First-principles data

Q: What does optB88-vdW give for Cu substituting for Cd (site 4 of 5) in Cd5ZnSTe5 (P3m1) (1 in 15) (remark: doubtful)?
A: The net spin magnetization integrated over the cell is 0.363 μ_B and the max. atomic spin moment m_s is 0.116 μ_B.